When an O-on-As substitution in zinc-blende GaAs (defect charge -1, O in a relaxed off-site position, scattering by free carriers excluded, 1e20 defects per cm³, at 300 K within the RTA) is calculated with r2SCAN + T-matrix and Boltzmann transport (remark: this method missed its lab check on dopants that give free carriers; the defect's scattering is probably a little low; rough, as a distortion around the defect is nearly unstable), the phonon frequency f_50 at 50% of the accumulated κ_ph is 2.1 THz and the phonon mean free path Λ corresponding to a normalized cumulative thermal conductivity of 50% is 40 nm. We ran PBEsol on the band of the Ge-H stretch of GeH bonded to three Si (one mode per cell) at the reacting site before the step Cl* + H* → HCl(g) (at neighbouring atoms of two dimers in one row (Ge-Cl and Ge-H)) on 2×1 Si(001) surface (clean except at the reaction site) (lateral cell size 2.4 nm²) (remark: not checked against measurements) and found that its infrared band strength per cell for out-of-plane polarisation is 11 km/mol. When cerium-doped tetragonal-phase Hf₀.₅Zr₀.₅O₂ (P42/nmc), doping level 6.25% of cation sites (polar-phase (001) in-plane lattice, ε_∥ = -1%, this phase in its lowest-energy epitaxial orientation, single quasirandom Hf₁₅Zr₁₅Ce₂O₆₄ supercell) is calculated with LDA (remark: the same calculation in r2SCAN+rVV10 missed its lab check), the ⟨ε^S⟩, static relative permittivity is 42.9, the clamped static out-of-plane κ for a fourfold axis lying in the film plane is 54.1, the smallest principal value of ε_r^S (static) is 20.7, the intermediate principal static dielectric constant (strain-clamped) is 53.0 and the largest principal static relative permittivity ε^S is 54.9. We ran r2SCAN-D4//ωB97X-D3(BJ) on the reaction IrO(OH)(g) + e⁻ → IrO⁺(g) + OH⁻(g) + e⁻ (remark: not checked against measurements) and found that its thermochemical threshold at 0 K is 12.18 eV. We ran binary-encounter-Bethe (BEB) theory on Hartree-Fock orbitals with an ωB97M-V threshold on gaseous WCl5(NHMe2) (name: pentachloro(dimethylamine)tungsten) (remark: not checked against measurements; its ionization threshold is unsure; Hartree-Fock's electronic state may differ from DFT's) and found that its peak total electron-impact ionisation cross-section is 26.4 Å² and its electron energy at the peak of the ionisation cross section is 74 eV. We ran RPBE//rev-vdW-DF2 on the reaction MoO2Cl2(g) + 2/9 (CH3)3CNH2(g) → Mo(s) + 8/9 CO2(g) + 1/9 N2(g) + 2 HCl(g) + 2/9 H2O(g) (remark: this method missed its lab check, putting depositions too far uphill) and found that its reaction energy without zero-point or thermal corrections is 1.98 eV, its Gibbs reaction energy at 200 °C, all gases at 1 bar each is 0.58 eV, its Gibbs reaction energy at 300 °C, all gases at 1 bar each is 0.33 eV and its Gibbs reaction energy at 400 °C, all gases at 1 bar each is 0.08 eV. We ran RPBE on a 4-atom Ag cluster on Ta(110) (lowest form found, unreacted with the surface) (remark: the same calculation in r2SCAN+rVV10 missed its lab check) and found that its −E_form per atom of the adsorbed cluster, relative to isolated adatoms (positive = stable) is -0.04 eV, its energy cost of splitting off one atom as an isolated adatom is -0.04 eV, its per-atom energy with the bulk metal as zero is -0.54 eV, its per-atom atomisation energy of the adsorbed cluster into gas-phase atoms, leaving the clean slab is 2.55 eV and its energy to split into supported clusters of 2 and 2 atoms is -0.03 eV. We ran transition-state theory on r2SCAN+rVV10 on the reaction O-H* + HfCpCl3 → O-Hf(C5H5)Cl2* + HCl (HfCpCl3 = trichloro(cyclopentadienyl)hafnium) at a full inhibitor layer of acetic acid (bound by AcOH + OH* → C2H3O2* + H2O; 3.4 per nm²) on a-SiO₂ slab with 4.1 surface OH per nm² (1.45 nm² supercell, gas pressure 10 Pa) (remark: not checked against measurements; an unconfirmed saddle; one patch of a glass that a learned potential made; the slab has a lower form; with estimated vibrations) and found that its log10(A / s⁻¹) for the reaction from the adsorbed state at 250 °C is 13.2 and its log10 of the first-order rate constant for reaction of the adsorbed species, in s⁻¹, at 250 °C is -1.1.